Calculations on the band of the O-H stretch of weakly hydrogen-bonded OH bonded to Si (the 2nd highest in wavenumber of 3 such; one mode per cell) at the reacting site after the step O-H* + HfI4 → O-HfI3* + HI on (101)-oriented alpha-cristobalite SiO2 with 4.9 Q3 Si-OH surface sites per nm² (1.6 nm² cell) with HSE06-D3(BJ) (remark: not checked against measurements; the product may have lower forms) yield an IR intensity per cell from the dynamic dipole normal to the surface of 130 km/mol.